Calculated properties

formula & space group & system & theory & result & measured \\
\hline
Mg3ZnSe4 & P-43m & - & r2SCAN+rVV10 & volumetric mass density 3.76 g/cc; E_compound − E_competing phases 27 meV per atom; cohesive energy per atom 3.52 eV/atom & - \\
AgTa₂Te₄ & Pm, monoclinic & - & r2SCAN & volumetric mass density 8.85 g/cc; E_compound − E_competing phases 21 meV per atom; cohesive energy per atom 4.32 eV/atom; density of states at the Fermi level 0.40 per eV per atom & - \\
Th₅C₄F & I4/m, tetragonal & NM calculation & r2SCAN & volumetric mass density 10.64 g/cc; cohesive energy per atom 7.01 eV/atom; density of states at the Fermi level 0.368 per eV per atom & - \\
Zr₂TiN₃ & P3̄m1, trigonal & - & r2SCAN & volumetric mass density 6.72 g/cc; E_compound − E_competing phases 54 meV per atom; cohesive energy per atom 6.97 eV/atom; density of states at the Fermi level 0.34 per eV per atom & - \\
CaNi3Al2 & P6/mmm & - & r2SCAN+rVV10 & volumetric mass density 5.06 g/cc; E_compound − E_competing phases 16 meV per atom; cohesive energy per atom 4.54 eV/atom; density of states at the Fermi level 0.41 per eV per atom & - \\
HgZn₃Te₄ & Pmn2₁, orthorhombic & - & r2SCAN+rVV10 & volumetric mass density 6.36 g/cc; E_compound − E_competing phases 9 meV per atom; cohesive energy per atom 2.41 eV/atom & - \\
α-bismuth telluride & - & - & r2SCAN+rVV10 & volumetric mass density 7.56 g/cc; cohesive energy per atom 2.77 eV/atom & density 7.7 g/cm³ (300 K), cohesive energy 2.34 eV per atom (heats of formation) \\
GaAl₅₃N₅₄ & R3, rhombohedral & - & r2SCAN & volumetric mass density 3.33 g/cc; E_compound − E_competing phases 1 meV per atom; cohesive energy per atom 5.80 eV/atom & - \\
CoC₂N₄H₂ (cobalt hydrogencyanamide) & Pnnm, orthorhombic & - & r2SCAN+rVV10 & volumetric mass density 2.61 g/cc; E_compound − E_competing phases 169 meV per atom; cohesive energy per atom 4.88 eV/atom & - \\
Gd₂GeB₂O₈ & P2₁/c, monoclinic & - & r2SCAN & volumetric mass density 6.38 g/cc; E_compound − E_competing phases 107 meV per atom; cohesive energy per atom 6.48 eV/atom & - \\
HfNbNi₆ & P6̄m2, hexagonal & - & r2SCAN & volumetric mass density 10.53 g/cc; E_compound − E_competing phases 17 meV per atom; cohesive energy per atom 5.46 eV/atom; density of states at the Fermi level 0.52 per eV per atom & - \\
arsenopyrite-type RuSbTe & P2₁/c, monoclinic & - & r2SCAN+rVV10 & volumetric mass density 8.78 g/cc; E_compound − E_competing phases 15 meV per atom; cohesive energy per atom 4.34 eV/atom & density 8.87 g/cm³ (arsenopyrite type, 298 K, X-ray density) \\